substitutional W at the Ti site 2.8 Å below the Si/Ti-terminated C54-TiSi2(131) surface, axes a < b < c
functional: rev-vdW-DF2
distance from W to the nearest Ti: 3.13 Å